Ag2CdSiS3Te(010) slab (space group Cm, No. 8), 15.7 Å slab by optB88-vdW -> electron affinity 4.34 eV
ordered BiSbS1.5Te1.5, V_Te^× defect (6-fold site) in a sheet, 20-atom supercell by SCAN+rVV10 -> electron affinity 4.71 eV
ordered In0.5Al0.5P(110) slab (space group I-42d, No. 122), 4.0 Å slab by r²SCAN -> electron affinity 3.60 eV
ScSeCl (space group Pmmn, No. 59), two-dimensional crystal, 2L by EV93 -> electron affinity 4.15 eV
Na2CrO4(100) slab (space group I-42m, No. 121), 8.3 Å slab by GGA-PBEsol -> electron affinity 4.25 eV
wurtsalt ZnZrN2(11-20) slab, 8.2 Å slab by LDA -> electron affinity 2.63 eV
Mg2TaN3, thin (100)-oriented layer, ~10 Å thick ({11-20} of the parent hexagonal lattice), outermost Mg replaced by Cd by HSE -> electron affinity 2.89 eV
Mg3BN3 (space group P4/mmm), (110) surface, 10.9 Å film by GGA-PBEsol -> electron affinity 3.32 eV
pyrite LiO2(001) slab, 9.6 Å slab by HISS -> electron affinity 4.34 eV
Cs2BaI4 (space group C2/m), (010) surface, 7.6 Å film by r²SCAN -> electron affinity 1.96 eV
NaGdSe2(11-20) slab (space group R-3m, No. 166), 6.2 Å slab by r²SCAN -> electron affinity 3.11 eV
BaBiBO4(001) slab (space group C2/m, No. 12), 12.8 Å slab by HSE03 -> electron affinity 1.34 eV
rutile MgF2(110) slab (space group P4_2/mnm, No. 136), 9.8 Å slab by r2SCAN+D4 -> electron affinity 2.35 eV
CuSO4 (space group P21/m), sheet, 2 layers by HSE06+D3(BJ) (remark: not the ground state) -> electron affinity 5.62 eV
BiAlTe3(010) slab (space group P2_1/m, No. 11), 4.1 Å slab by HSE -> electron affinity 3.49 eV
Bi2S2Te (space group R3m, No. 160), two-dimensional crystal, 1L by sX-LDA (remark: doubtful) -> electron affinity 5.44 eV
ordered W0.5Mo0.5Te2, Cr_W defect in a sheet, 1-in-6 replacement by HSE -> electron affinity 3.88 eV
Sr2MgS3(10-10) slab (space group P-3m1, No. 164), 3.5 Å slab by GGA-PBEsol -> electron affinity 2.85 eV
LiCNS(010) slab (space group Pnma, No. 62), 3.6 Å slab by vdW-DF3-opt2 -> electron affinity 2.15 eV
Pb4SnSe5(100) slab (space group C2/m, No. 12), 12.4 Å slab by HISS+SOC -> electron affinity 3.99 eV
Mg2CdO3 (space group Cc), (010) surface, 15.1 Å film by HISS -> electron affinity 2.94 eV
WV2O6 (space group P42/mnm), (100) surface, 7.0 Å film by HSE (remark: doubtful: the run may have ended in a false, metastable or unconverged electronic or spin state) -> electron affinity 6.27 eV
RaCa2Sb2(10-11) slab (space group P-3m1, No. 164), 11.9 Å slab by GGA-PBEsol -> electron affinity 2.24 eV
MnCr2O8 (space group P-3, No. 147), two-dimensional crystal, 1L by HSE -> electron affinity 6.92 eV